Rh on Zr's site in HfZrO4 (Cmmm) was studied in DFT-HSE06 (remark: less sure for a partly filled d or f shell; an unsure finite-size correction; the host's gap may be too narrow), where its (5−/3−) CTL above the VBM equals 4.99 eV and its (5−/3−) CTL below the CBM equals 0.37 eV.